Simulation summary

Compound, Case, Method, Remark, Ionisation energy (mean of both faces) [eV], Electron affinity (mean of both faces) [eV], Theoretical band gap (counting any surface states) [eV]
"substrate-free HfO₂ film 6 cation layers thick, cut parallel to the (010) plane of the monoclinic P21/c crystal", with 2 × (O replaced by 2 F) on each face per 26 Å² cell, r²SCAN+rVV10, not checked against measurements; the k-mesh can miss a band edge, 9.16, 4.43, 4.74
"freestanding (101̄0)-oriented film of wurtzite AlN (P63mc, 6 cation layers thick)", "2×1 cell, with 3 HF taken up on each face per 31 Å² cell", r²SCAN+rVV10, not checked against measurements; some molecules are loosely bound and turn easily; sensitive to the arrangement of H; the k-mesh can miss a band edge, 8.54, 3.39, 5.15